Relaxed structures from a DFT study of a Si dangling bond (backed by two Si and one Ge, a centre of the Pb family) near the interface of SiO2 on Si0.5Ge0.5(001) strained to Si

They can include metastable forms and reference structures, such as a clean host or a free molecule. Learned potentials proposed many of the starting structures, and made any amorphous part.

A reaction's end (Ge44H8NO69Si89, net moment 1 μB), relaxed in r2SCAN:
211
Lattice="10.8886 0 0 0 10.8886 0 0.5626 0.159 30.5215" pbc="T T T"
O 2.862 8.143 0.15
O 8.377 2.65 0.268
Si 1.693 7.069 0.612
Si 3.932 9.304 0.647
Si 1.316 1.226 0.728
Si 4.398 4.128 0.654
Si 7.282 1.526 0.786
Si 7.496 7.334 0.779
Si 9.135 9.085 0.768
Si 9.444 3.764 0.863
Si 2.799 5.378 1.888
Si 8.309 5.479 2.012
Ge 0.137 8.216 1.983
Ge 5.617 8.215 1.963
Si 2.808 10.862 2.021
Ge 5.718 2.781 2.071
Si 8.277 10.804 2.138
Ge 0.102 2.615 2.198
Ge 4.201 6.749 3.327
Ge 4.213 1.372 3.38
Si 1.53 4.068 3.414
Ge 9.707 6.777 3.446
Si 1.487 9.539 3.448
Si 7.018 4.147 3.49
Si 6.876 9.539 3.504
Ge 9.615 1.249 3.582
Si 2.885 2.753 4.808
Si 2.872 8.162 4.76
Si 8.303 8.18 4.812
Si 8.317 2.754 4.874
Ge 0.168 5.383 4.869
Ge 5.555 5.42 4.851
Ge 0.145 10.794 4.95
Ge 5.528 10.883 4.89
Ge 1.548 1.372 6.245
Ge 1.565 6.804 6.232
Ge 6.974 6.812 6.241
Si 4.151 9.495 6.236
Ge 6.96 1.382 6.265
Si 4.19 4.071 6.254
Si 9.661 4.055 6.276
Si 9.607 9.472 6.29
Si 8.298 5.396 7.634
Ge 5.575 8.203 7.649
Si 2.839 10.839 7.641
Ge 0.157 2.735 7.681
Ge 5.582 2.764 7.673
Si 2.865 5.409 7.654
Ge 0.146 8.161 7.657
Si 8.286 10.854 7.655
Ge 4.178 1.343 9.032
Ge 9.642 6.758 9.048
Ge 9.626 1.341 9.079
Si 1.546 4.074 9.07
Si 6.985 4.085 9.074
Ge 4.197 6.797 9.073
Si 1.51 9.52 9.061
Si 6.951 9.54 9.066
Si 8.298 8.168 10.408
Si 2.885 2.737 10.455
Si 8.302 2.748 10.485
Ge 5.602 5.408 10.482
Ge 11.034 5.376 10.469
Si 2.854 8.206 10.459
Ge 11.021 10.834 10.486
Ge 5.556 10.878 10.458
Si 9.594 9.477 11.83
Ge 1.56 1.35 11.862
Ge 6.917 1.391 11.891
Si 4.216 4.059 11.871
Si 9.655 4.064 11.891
Ge 1.548 6.774 11.854
Ge 7.006 6.808 11.877
Si 4.16 9.569 11.859
Si 2.908 5.396 13.246
Ge 10.968 8.124 13.212
Ge 5.582 8.249 13.201
Si 8.228 10.796 13.188
Ge 11.07 2.734 13.264
Si 8.334 5.407 13.29
Si 2.861 10.879 13.324
Ge 5.554 2.791 13.382
Ge 9.607 1.254 14.514
Ge 4.272 6.83 14.619
Si 1.457 9.457 14.57
Si 1.586 4.084 14.655
Si 7.01 4.146 14.749
Si 6.915 9.532 14.679
Ge 4.141 1.402 14.837
Ge 9.637 6.787 14.752
Si 10.905 10.702 15.87
Si 8.35 2.651 15.966
Si 2.784 8.137 15.951
Ge 11.128 5.407 16.085
Ge 5.816 5.699 16.129
Si 8.266 8.23 16.08
Si 3.01 3.02 16.219
Ge 5.625 10.906 16.174
O 1.056 0.84 16.663
Si 10.036 3.65 17.219
Si 4.11 9.45 17.303
Si 7.323 1.155 17.443
Si 4.232 4.606 17.374
Si 1.834 6.567 17.409
Si 9.419 9.735 17.378
H 2.276 0.115 17.735
Si 0.744 2.058 17.712
O 2.272 2.641 17.714
Ge 7.009 7.12 17.78
O 3.073 5.635 17.954
O 8.407 10.915 17.955
N 2.952 10.53 18.36
O 5.021 3.956 18.65
H 9.657 4.003 18.599
O 1.137 7.239 18.729
O 9.994 8.944 18.71
O 6.8 1.982 18.757
H 3.44 0.36 18.897
Si 5.433 8.476 18.911
H 2.404 9.98 19.023
O 11.209 1.269 19.069
Si 6.329 3.389 19.403
O 7.569 4.441 19.458
O 9.634 6.382 19.509
Si 10.647 7.656 19.459
Si 8.047 5.992 19.68
O 5.917 9.839 19.73
O 4.808 7.494 20.076
Si 10.91 1.265 20.652
O 5.848 3.104 20.906
O 11.069 8.141 20.947
O 9.325 1.199 21.018
O 0.664 2.615 21.224
Si 5.646 10.403 21.232
O 0.7 10.778 21.218
O 4.638 0.784 21.25
O 7.762 6.306 21.263
O 3.254 2.954 21.529
Si 4.598 7.655 21.681
Si 4.716 2.336 21.753
O 7.034 10.912 21.848
O 1.604 4.976 21.923
Si 10.93 9.445 21.891
O 3.066 7.269 22.014
Si 8.591 0.26 22.13
Si 1.789 3.359 22.104
O 4.944 9.2 22.066
O 9.347 9.716 22.121
O 5.555 6.678 22.525
Si 7.048 6.091 22.71
Si 2.342 6.083 22.846
O 6.997 4.528 23.157
O 5.216 2.496 23.285
O 0.779 9.189 23.294
O 8.743 0.947 23.572
O 1.541 2.839 23.607
O 3.478 5.248 23.64
O 1.345 6.718 23.937
O 7.761 6.939 23.889
Si 6.211 3.477 24.122
H 1.982 3.254 24.357
Si 0.681 8.089 24.475
O 10.041 7.773 24.806
Si 8.102 1.19 25.031
O 7.21 2.54 24.971
O 5.342 4.343 25.177
Si 3.926 5.108 25.179
Si 8.611 7.207 25.242
O 7.205 10.779 25.442
O 2.752 4.192 25.83
O 1.41 8.648 25.78
O 4.051 6.561 25.855
O 9.338 1.429 26.041
O 8.764 5.8 26.041
O 7.954 8.34 26.201
O 5.44 8.821 26.228
Si 6.888 9.537 26.449
H 2.86 10.616 26.428
O 0.78 2.664 26.685
Si 4.553 7.654 26.945
Si 2.166 9.443 26.971
Si 2.054 3.547 27.143
Si 10.174 2.22 27.172
O 9.382 3.599 27.511
Si 8.998 5.179 27.523
O 3.26 8.39 27.584
O 3.152 2.606 27.855
O 5.31 4.155 27.935
O 6.928 10.162 27.946
O 5.429 6.835 28.042
O 1.646 4.763 28.111
O 1.089 9.936 28.073
O 10.211 6.025 28.215
O 5.412 1.449 28.264
O 7.624 5.353 28.347
O 10.358 1.17 28.395
Si 4.6 2.819 28.541
Si 6.04 5.446 28.622
Si 6.173 0.225 29.021
Si 0.603 5.521 29.085
Si 11.024 10.748 29.101
O 9.912 9.733 29.708
O 1.422 6.715 29.8
O 5.102 10.208 29.834
H 7.754 7.27 29.869
O 7.261 0.905 29.993
O 4.448 3.12 30.125
O 10.923 4.453 30.141
H 2.446 2.286 30.248
O 5.767 5.374 30.222
O 0.964 0.317 30.403

A reaction's end (Ge44H8NO69Si89, net moment 1 μB), relaxed in r2SCAN:
211
Lattice="10.8886 0 0 0 10.8886 0 0.5626 0.159 30.5215" pbc="T T T"
O 2.86 8.14 0.144
O 8.371 2.649 0.261
Si 4.396 4.123 0.633
Si 1.69 7.064 0.598
Si 3.932 9.3 0.636
Si 1.314 1.218 0.711
Si 7.278 1.52 0.77
Si 7.497 7.328 0.768
Si 9.137 9.08 0.757
Si 9.439 3.761 0.854
Si 2.799 5.373 1.874
Si 8.306 5.477 2.007
Ge 0.137 8.211 1.975
Ge 5.617 8.21 1.951
Si 2.807 10.86 2.011
Ge 5.716 2.779 2.055
Si 8.276 10.801 2.125
Ge 0.1 2.609 2.183
Ge 4.201 6.746 3.314
Ge 4.213 1.371 3.369
Si 1.529 4.063 3.4
Ge 9.708 6.774 3.439
Si 1.486 9.537 3.44
Si 7.014 4.142 3.482
Si 6.875 9.535 3.492
Ge 9.614 1.247 3.569
Si 2.884 2.751 4.798
Ge 5.552 5.419 4.842
Si 2.874 8.16 4.75
Si 8.303 8.177 4.804
Si 8.317 2.75 4.865
Ge 0.17 5.38 4.858
Ge 0.142 10.796 4.94
Ge 5.529 10.882 4.878
Ge 1.544 1.373 6.236
Si 4.189 4.071 6.247
Ge 1.566 6.803 6.221
Ge 6.971 6.81 6.234
Si 4.153 9.497 6.227
Ge 6.958 1.38 6.256
Si 9.66 4.055 6.266
Si 9.606 9.473 6.282
Si 8.3 5.397 7.631
Ge 0.148 8.16 7.647
Ge 5.575 8.202 7.644
Si 2.84 10.844 7.635
Ge 0.156 2.737 7.677
Ge 5.58 2.759 7.666
Si 2.866 5.413 7.652
Si 8.285 10.855 7.655
Ge 4.179 1.348 9.03
Ge 9.649 6.762 9.039
Ge 9.63 1.342 9.075
Si 1.542 4.079 9.068
Si 6.98 4.082 9.068
Ge 4.201 6.799 9.071
Si 1.51 9.521 9.051
Si 6.944 9.539 9.066
Si 8.303 8.165 10.405
Si 2.884 2.742 10.455
Si 8.299 2.745 10.485
Ge 5.602 5.407 10.48
Ge 11.034 5.39 10.47
Si 2.852 8.206 10.459
Ge 11.029 10.842 10.479
Ge 5.549 10.879 10.467
Si 9.604 9.485 11.818
Ge 1.559 1.358 11.863
Ge 6.913 1.394 11.9
Si 4.214 4.069 11.878
Si 9.654 4.068 11.885
Ge 1.539 6.794 11.866
Ge 7.005 6.808 11.87
Si 4.158 9.564 11.876
Ge 10.962 8.144 13.231
Ge 5.583 8.23 13.206
Si 8.244 10.794 13.195
Ge 11.067 2.733 13.264
Si 2.918 5.428 13.268
Si 8.333 5.411 13.296
Si 2.858 10.896 13.343
Ge 5.539 2.778 13.387
Ge 9.6 1.287 14.503
Si 1.586 4.085 14.641
Si 1.483 9.443 14.586
Si 7.003 4.128 14.737
Ge 4.293 6.838 14.66
Ge 9.638 6.793 14.749
Si 6.925 9.518 14.663
Ge 4.157 1.381 14.858
Si 8.364 2.664 15.976
Si 2.855 8.185 16.001
Ge 11.133 5.415 16.068
Ge 5.808 5.653 16.149
Si 8.24 8.201 16.087
Si 2.971 2.986 16.226
Ge 5.64 10.854 16.16
O 0.715 1.057 16.451
Si 0.461 10.325 16.467
Si 9.993 3.725 17.248
Si 7.3 1.157 17.41
Si 4.189 4.579 17.382
Si 1.819 6.599 17.396
Si 4.056 9.606 17.43
Si 9.357 9.679 17.447
H 1.313 9.698 17.522
Si 0.652 2.092 17.703
O 2.169 2.676 17.673
Ge 6.986 7.088 17.785
O 3.036 5.63 17.93
O 8.395 10.929 17.923
N 3.227 10.858 18.299
H 9.538 4.142 18.575
O 6.744 1.973 18.717
O 4.959 3.942 18.673
O 1.043 7.216 18.694
H 3.821 0.629 18.785
O 9.783 8.844 18.811
Si 5.404 8.466 18.906
H 2.44 10.624 18.887
O 11.141 1.213 19.014
Si 6.274 3.361 19.408
O 7.505 4.416 19.481
Si 10.583 7.603 19.493
O 9.611 6.299 19.573
Si 8.013 5.957 19.694
O 5.994 9.763 19.768
O 4.797 7.452 20.061
Si 10.881 1.21 20.609
O 5.812 3.048 20.908
O 9.3 1.144 21
O 11.053 8.087 20.965
O 0.644 2.565 21.167
Si 5.65 10.342 21.247
O 0.681 10.737 21.187
O 4.646 0.723 21.28
O 7.707 6.298 21.266
O 3.227 2.883 21.547
Si 4.565 7.611 21.66
Si 4.694 2.273 21.767
O 1.58 4.922 21.893
Si 10.933 9.411 21.885
O 7.025 10.853 21.901
O 3.03 7.22 21.983
Si 8.585 0.22 22.139
Si 1.752 3.303 22.075
O 4.923 9.143 22.07
O 9.355 9.685 22.152
O 5.498 6.623 22.526
Si 6.999 6.062 22.708
Si 2.31 6.035 22.815
O 6.977 4.496 23.148
O 5.199 2.458 23.296
O 0.797 9.164 23.286
O 8.751 0.942 23.567
O 1.463 2.801 23.581
O 3.444 5.205 23.62
O 1.315 6.67 23.912
O 7.7 6.912 23.896
Si 6.193 3.449 24.116
H 1.917 3.21 24.326
Si 0.659 8.046 24.447
O 10.008 7.747 24.745
Si 8.1 1.178 25.02
O 7.201 2.523 24.973
O 5.323 4.323 25.166
Si 3.908 5.089 25.153
Si 8.589 7.187 25.219
O 7.206 10.764 25.433
O 2.737 4.184 25.825
O 4.042 6.548 25.822
O 1.36 8.576 25.785
O 9.327 1.416 26.043
O 8.762 5.785 26.028
O 7.954 8.322 26.196
O 5.438 8.807 26.21
Si 6.887 9.521 26.432
H 2.814 10.57 26.352
O 0.773 2.652 26.683
Si 4.544 7.638 26.912
Si 2.139 9.406 26.934
Si 2.048 3.535 27.134
Si 10.167 2.209 27.166
O 9.378 3.59 27.512
Si 8.995 5.17 27.509
O 3.251 8.376 27.555
O 3.149 2.594 27.847
O 5.314 4.139 27.923
O 6.922 10.143 27.935
O 5.416 6.819 28.016
O 1.646 4.745 28.115
O 1.088 9.924 28.054
O 10.209 6.016 28.204
O 5.412 1.438 28.254
O 7.622 5.351 28.338
O 10.357 1.162 28.394
Si 4.599 2.807 28.526
Si 6.036 5.438 28.599
Si 6.174 0.212 29.005
Si 0.6 5.515 29.073
Si 11.029 10.737 29.084
O 9.917 9.723 29.7
O 1.418 6.711 29.79
O 5.102 10.203 29.827
H 7.759 7.259 29.859
O 7.261 0.893 29.981
O 4.448 3.11 30.112
O 10.918 4.457 30.14
H 2.444 2.283 30.236
O 5.761 5.372 30.203
O 0.975 0.299 30.388

A reaction's end (Ge44H8NO69Si89, net moment 1 μB), relaxed in r2SCAN:
211
Lattice="10.8886 0 0 0 10.8886 0 0.5626 0.159 30.5215" pbc="T T T"
O 2.862 8.153 0.143
O 8.376 2.659 0.262
Si 4.396 4.138 0.645
Si 1.693 7.079 0.605
Si 3.933 9.313 0.64
Si 1.316 1.233 0.722
Si 7.282 1.534 0.778
Si 7.494 7.343 0.774
Si 9.135 9.093 0.763
Si 9.442 3.774 0.858
Si 2.798 5.388 1.881
Si 8.307 5.489 2.008
Ge 0.137 8.224 1.978
Ge 5.616 8.223 1.958
Si 2.809 10.872 2.014
Ge 5.717 2.79 2.061
Si 8.277 10.812 2.132
Ge 0.101 2.624 2.19
Ge 4.199 6.759 3.322
Ge 4.213 1.382 3.373
Si 1.53 4.077 3.407
Ge 9.707 6.786 3.442
Si 1.487 9.549 3.442
Si 7.016 4.155 3.485
Si 6.874 9.548 3.498
Ge 9.614 1.259 3.576
Si 2.884 2.763 4.801
Ge 5.553 5.429 4.845
Si 2.87 8.173 4.756
Si 8.302 8.189 4.806
Si 8.316 2.763 4.869
Ge 0.167 5.391 4.864
Ge 0.143 10.804 4.943
Ge 5.527 10.893 4.884
Ge 1.546 1.381 6.238
Si 4.188 4.081 6.249
Ge 1.563 6.813 6.228
Ge 6.972 6.82 6.236
Si 4.149 9.506 6.231
Ge 6.958 1.392 6.261
Si 9.66 4.064 6.272
Si 9.606 9.482 6.284
Si 2.864 5.418 7.649
Si 8.296 5.405 7.63
Ge 5.574 8.212 7.643
Si 2.836 10.85 7.637
Si 8.285 10.863 7.65
Ge 0.157 2.744 7.676
Ge 5.579 2.773 7.668
Ge 0.143 8.17 7.653
Ge 4.173 1.357 9.028
Ge 9.639 6.768 9.045
Ge 9.626 1.35 9.074
Si 1.545 4.083 9.066
Si 6.982 4.095 9.069
Ge 4.195 6.806 9.069
Si 1.509 9.529 9.055
Si 6.948 9.549 9.061
Si 8.295 8.178 10.406
Ge 5.55 10.886 10.449
Si 2.886 2.754 10.457
Si 8.301 2.757 10.477
Ge 5.601 5.419 10.478
Ge 11.031 5.385 10.463
Si 2.851 8.214 10.455
Ge 11.022 10.844 10.481
Si 9.595 9.488 11.826
Ge 1.559 1.361 11.858
Ge 6.912 1.4 11.878
Si 4.215 4.081 11.877
Si 9.652 4.073 11.886
Ge 1.544 6.781 11.85
Ge 7.001 6.818 11.876
Si 4.157 9.578 11.853
Ge 10.965 8.129 13.209
Ge 5.575 8.259 13.202
Si 8.222 10.809 13.175
Ge 11.065 2.741 13.259
Si 2.908 5.42 13.258
Si 8.333 5.418 13.286
Si 2.86 10.887 13.319
Ge 5.561 2.804 13.376
Ge 9.597 1.262 14.505
Si 1.579 4.093 14.649
Ge 4.259 6.869 14.644
Si 1.452 9.466 14.561
Si 7.013 4.158 14.749
Si 6.92 9.54 14.669
Ge 4.149 1.41 14.823
Ge 9.634 6.793 14.752
Si 10.901 10.711 15.853
Si 8.367 2.671 15.969
Si 2.775 8.197 15.99
Ge 11.134 5.42 16.085
Ge 5.81 5.71 16.123
Si 8.264 8.239 16.079
Si 3.015 3.027 16.197
Ge 5.646 10.922 16.16
O 1.044 0.859 16.618
Si 10.059 3.659 17.232
Si 4.102 9.537 17.329
Si 7.338 1.17 17.434
Si 4.228 4.612 17.363
Si 1.835 6.585 17.413
Si 9.425 9.743 17.372
Si 0.754 2.039 17.694
O 2.301 2.599 17.701
Ge 6.99 7.136 17.772
O 3.071 5.642 17.947
H 2.94 0.762 17.999
O 8.417 10.925 17.951
N 3.132 10.749 18.457
O 5.011 3.951 18.637
H 9.667 4.006 18.611
O 6.8 1.986 18.749
O 1.128 7.221 18.742
O 10.002 8.953 18.705
H 2.224 10.388 18.755
Si 5.419 8.494 18.906
O 11.231 1.242 19.055
H 3.658 10.975 19.306
Si 6.322 3.393 19.391
O 7.556 4.452 19.443
O 9.616 6.394 19.498
Si 10.64 7.659 19.458
Si 8.03 6.003 19.67
O 5.931 9.839 19.743
O 4.799 7.506 20.068
Si 10.916 1.256 20.637
O 5.842 3.103 20.894
O 9.33 1.191 21.003
O 11.053 8.137 20.951
O 4.646 0.774 21.241
O 0.664 2.612 21.202
Si 5.663 10.396 21.247
O 0.705 10.775 21.219
O 7.753 6.308 21.258
O 3.25 2.938 21.52
Si 4.717 2.332 21.744
Si 4.591 7.655 21.674
O 1.606 4.972 21.907
Si 10.935 9.443 21.893
O 7.042 10.915 21.867
O 3.059 7.271 22.008
Si 8.603 0.267 22.133
Si 1.785 3.355 22.089
O 4.95 9.194 22.073
O 9.355 9.723 22.136
O 5.543 6.668 22.512
Si 7.038 6.088 22.703
Si 2.338 6.079 22.835
O 6.991 4.525 23.148
O 5.219 2.487 23.275
O 0.79 9.184 23.292
O 8.758 0.971 23.566
O 1.53 2.838 23.592
O 3.475 5.244 23.626
O 1.342 6.707 23.93
O 7.741 6.938 23.886
Si 6.207 3.474 24.115
H 1.963 3.258 24.344
Si 0.676 8.078 24.468
O 10.031 7.765 24.778
Si 8.108 1.197 25.025
O 7.209 2.542 24.967
O 5.333 4.336 25.167
Si 3.922 5.111 25.167
Si 8.604 7.207 25.231
O 7.214 10.781 25.425
O 2.741 4.207 25.821
O 4.058 6.567 25.835
O 1.391 8.628 25.785
O 9.338 1.435 26.041
O 8.76 5.801 26.033
O 7.958 8.344 26.193
O 5.444 8.827 26.213
Si 6.892 9.543 26.436
H 2.842 10.606 26.396
O 0.78 2.672 26.681
Si 4.557 7.659 26.928
Si 2.159 9.438 26.959
Si 2.054 3.555 27.137
Si 10.175 2.226 27.17
O 9.381 3.604 27.509
Si 8.999 5.186 27.516
O 3.263 8.394 27.568
O 3.159 2.615 27.839
O 5.318 4.162 27.925
O 6.928 10.171 27.933
O 5.433 6.84 28.025
O 1.652 4.765 28.114
O 1.094 9.941 28.069
O 10.218 6.032 28.199
O 5.415 1.457 28.259
O 7.629 5.364 28.345
O 10.363 1.176 28.392
Si 4.603 2.828 28.532
Si 6.044 5.455 28.612
Si 6.177 0.231 29.013
Si 0.605 5.53 29.078
Si 11.028 10.753 29.096
O 9.914 9.739 29.703
O 1.422 6.726 29.793
O 5.106 10.214 29.826
H 7.752 7.281 29.864
O 7.266 0.91 29.984
O 4.444 3.133 30.113
O 10.916 4.468 30.135
H 2.443 2.292 30.239
O 5.765 5.386 30.212
O 0.967 0.32 30.399

A reaction's end (Ge44H8NO69Si89, net moment 1 μB), relaxed in r2SCAN:
211
Lattice="10.8886 0 0 0 10.8886 0 0.5626 0.159 30.5215" pbc="T T T"
O 2.866 8.161 0.14
O 8.377 2.673 0.249
Si 4.397 4.141 0.628
Si 1.698 7.083 0.59
Si 3.933 9.323 0.635
Si 1.322 1.231 0.704
Si 9.14 9.102 0.742
Si 7.283 1.546 0.76
Si 9.453 3.78 0.839
Si 7.502 7.348 0.752
Si 2.803 5.393 1.866
Ge 5.624 8.228 1.938
Ge 5.721 2.799 2.048
Si 8.316 5.497 1.99
Ge 0.14 8.231 1.96
Si 2.812 10.879 2.011
Si 8.28 10.821 2.11
Ge 0.106 2.624 2.171
Ge 4.207 6.765 3.301
Ge 4.218 1.392 3.361
Si 1.532 4.082 3.386
Ge 9.713 6.794 3.424
Si 1.488 9.554 3.431
Si 7.022 4.164 3.467
Si 6.881 9.554 3.478
Ge 9.619 1.263 3.556
Si 2.879 8.177 4.737
Si 2.886 2.774 4.786
Si 8.322 2.768 4.848
Ge 0.174 5.397 4.843
Ge 5.559 5.439 4.828
Si 8.309 8.197 4.79
Ge 0.145 10.814 4.929
Ge 5.535 10.9 4.864
Ge 1.546 1.394 6.221
Ge 6.964 1.398 6.24
Si 4.193 4.093 6.232
Si 9.666 4.072 6.248
Ge 1.572 6.818 6.206
Ge 6.976 6.831 6.218
Si 4.158 9.515 6.211
Si 9.611 9.49 6.27
Ge 5.583 2.777 7.644
Si 2.873 5.435 7.642
Si 8.305 5.413 7.609
Ge 0.155 8.174 7.631
Ge 5.582 8.223 7.63
Si 2.844 10.865 7.613
Si 8.289 10.873 7.641
Ge 0.155 2.754 7.665
Ge 4.186 1.362 9.007
Si 1.547 4.093 9.049
Si 6.983 4.1 9.04
Ge 9.653 6.776 9.018
Si 1.516 9.542 9.028
Ge 9.627 1.359 9.064
Ge 4.209 6.826 9.06
Si 6.95 9.559 9.054
Si 2.891 2.751 10.431
Ge 11.039 5.405 10.448
Si 2.867 8.246 10.444
Si 8.31 8.18 10.387
Si 8.28 2.758 10.467
Ge 5.618 5.427 10.456
Ge 11.028 10.848 10.457
Ge 5.552 10.903 10.453
Ge 1.565 1.356 11.831
Si 4.23 4.083 11.839
Si 9.642 4.087 11.847
Ge 1.541 6.827 11.824
Si 9.603 9.497 11.808
Ge 6.891 1.413 11.901
Ge 7.014 6.828 11.857
Si 4.174 9.601 11.882
Ge 11.061 2.74 13.201
Si 2.927 5.445 13.2
Ge 10.976 8.154 13.216
Ge 5.603 8.255 13.2
Si 8.222 10.805 13.172
Si 8.349 5.43 13.279
Ge 5.51 2.804 13.398
Si 2.854 10.922 13.354
Ge 9.622 1.265 14.467
Si 1.613 4.077 14.512
Ge 4.282 6.849 14.611
Si 1.471 9.467 14.596
Si 7.009 4.152 14.71
Ge 9.689 6.775 14.744
Si 6.939 9.527 14.683
Ge 4.102 1.448 14.902
Si 8.366 2.662 15.908
Si 10.941 10.778 15.871
Ge 0.338 5.348 16.034
Si 2.835 8.158 15.972
Ge 5.804 5.678 16.108
Si 8.306 8.215 16.102
Ge 5.607 10.857 16.189
O 1.048 0.983 16.603
Si 3.524 2.513 17.081
Si 10.028 3.68 17.17
Si 7.315 1.19 17.387
Si 1.873 6.558 17.383
Si 3.997 9.517 17.449
Si 9.447 9.781 17.378
Si 4.341 4.616 17.54
Si 0.68 2.077 17.754
Ge 7.022 7.093 17.79
H 4.36 1.6 17.909
O 3.099 5.618 17.932
O 8.399 10.946 17.91
O 2.153 2.697 17.999
H 1.998 10.658 18.113
H 9.579 4.169 18.477
N 2.853 10.277 18.482
O 6.843 2.125 18.648
O 1.125 7.192 18.678
O 10.035 8.991 18.697
O 5.257 4.338 18.872
Si 5.437 8.482 18.909
O 11.02 1.205 19.015
H 3.149 10.794 19.299
Si 10.699 7.707 19.447
Si 6.465 3.457 19.485
O 9.661 6.458 19.552
O 7.759 4.426 19.656
Si 8.101 6.022 19.741
O 5.975 9.813 19.756
O 4.838 7.475 20.067
Si 10.877 1.273 20.621
O 5.946 2.984 20.922
O 11.148 8.192 20.922
O 9.31 1.231 21.061
O 0.702 2.636 21.08
O 0.706 10.84 21.243
O 4.643 0.739 21.301
O 7.767 6.41 21.299
Si 5.665 10.371 21.252
O 3.307 2.967 21.449
Si 4.742 2.302 21.741
Si 4.593 7.636 21.662
O 1.622 4.969 21.856
Si 10.974 9.48 21.879
O 7.044 10.886 21.892
Si 1.822 3.35 21.994
O 3.056 7.267 21.988
O 4.965 9.163 22.079
O 9.381 9.717 22.105
Si 8.603 0.248 22.151
O 5.518 6.635 22.522
Si 7.029 6.112 22.717
Si 2.328 6.076 22.802
O 7.013 4.537 23.133
O 5.193 2.52 23.284
O 0.804 9.206 23.292
O 1.557 2.8 23.489
O 8.767 0.917 23.603
O 3.45 5.243 23.617
O 1.309 6.701 23.882
O 7.691 6.957 23.928
Si 6.211 3.494 24.097
H 2.006 3.196 24.243
Si 0.665 8.075 24.437
O 10.014 7.782 24.744
O 7.21 2.552 24.947
Si 8.092 1.198 25.034
Si 3.92 5.115 25.146
O 5.351 4.376 25.15
Si 8.6 7.228 25.236
O 7.181 10.8 25.452
O 2.762 4.184 25.806
O 4.032 6.568 25.831
O 1.376 8.584 25.779
O 8.778 5.823 26.038
O 9.308 1.441 26.07
O 7.972 8.365 26.214
O 5.445 8.818 26.208
H 2.816 10.592 26.336
Si 6.884 9.546 26.443
O 0.772 2.673 26.658
Si 4.544 7.659 26.915
Si 2.145 9.428 26.924
Si 2.048 3.557 27.111
Si 10.172 2.238 27.169
O 9.393 3.623 27.519
Si 8.998 5.201 27.516
O 3.258 8.408 27.558
O 3.135 2.619 27.85
O 5.303 4.163 27.916
O 6.914 10.16 27.947
O 5.415 6.841 28.02
O 1.088 9.949 28.038
O 1.633 4.78 28.072
O 5.403 1.461 28.244
O 10.2 6.05 28.227
O 7.616 5.366 28.332
O 10.378 1.198 28.401
Si 4.589 2.83 28.52
Si 6.032 5.457 28.595
Si 6.166 0.242 29.004
Si 0.608 5.535 29.062
Si 11.038 10.76 29.076
O 9.92 9.748 29.686
O 1.435 6.725 29.779
H 7.76 7.28 29.844
O 5.094 10.24 29.831
O 7.257 0.928 29.972
O 4.446 3.13 30.108
O 10.945 4.465 30.13
H 2.447 2.294 30.225
O 5.763 5.388 30.2
O 0.987 0.304 30.385
